Within PBE+D3, the (11-20) surface of ordered HgSe0.5Te0.5 in R3m (9.0 Å film) is found to have an electron affinity of 4.07 eV.